formula	symmetry	system	method	remark	result	experiment
Rh6PdCu	C2/m	+0.75% biaxial strain in the (001) plane	hybrid DFT (HSE06)	-	calculated band gap 0.0 eV	-
CdSnSeTe	-	sheet	DFT-PBEsol	doubtful	ionization energy 4.7 eV	-
PbTi2SnO6	Amm2, orthorhombic	ε = -1.5% along [100], all other strain components zero	hybrid DFT (HSE06)	-	calculated band gap 2.6 eV	-
VZrCN	R3m	+1% uniaxial strain along [0001], other dimensions held	DFT (r2SCAN)	-	mean distance to the nearest neighbour 2.169 Å; shortest distance from V to its first shell of neighbours 2.109 Å; longest distance from V to its first shell of neighbours 2.184 Å	-
Y3NiZn2Al3	P-62m, hexagonal	-	MACE-MPA-0 (machine-learned potential)	-	shear modulus (Hill average) 42.59 GPa; Young's modulus (Hill average) 105.7 GPa; elastic constant C11 112.5 GPa; elastic constant C12 35.36 GPa; elastic constant C13 51.58 GPa; elastic constant C33 111.2 GPa	-
CaPS3	R-3, rhombohedral	ε = +4.5% along [1-100], all other strain components zero	r2SCAN+D3(BJ)	-	energy relative to the unstrained cell 10.10 meV/atom; uniaxial stress, positive in tension 3.065 GPa	-
Cu2ZnGeS4	Ama2, orthorhombic	-	DFT (r2SCAN)	-	density 4.330 g/cm³; mean distance to the nearest neighbour 2.259 Å; lattice constant a 7.765 Å; lattice constant b 7.474 Å; lattice constant c 10.40 Å; mean distance from the Ge site to its 4 nearest neighbours 2.311 Å	Cu2ZnGeS4 (orthorhombic wurtz-stannite, Pmn21): density = 4.35 g/cm³ (calculated from X-ray cell)
AlSCl	P2_1/m, monoclinic	-	DD-RSH-CAM	-	calculated smallest direct gap 6.242 eV	-
Al4SnGeTe2	I-4	-	ωB97X	-	calculated smallest direct gap 5.486 eV	-
Hg3Zn2CdSe3Te3	Cm, monoclinic	-	optB88-vdW	-	volume 30 Å³/atom	-
ordered W0.0625Mo0.9375	Pm-3m, cubic	-	PET-OMAD-S (machine-learned potential)	without LO-TO splitting	highest zone-center phonon frequency 258 cm-1	-
NiAg2CuIn2	P3m1, trigonal	-	DFT-PBEsol	-	formation energy 0.0 eV/atom	-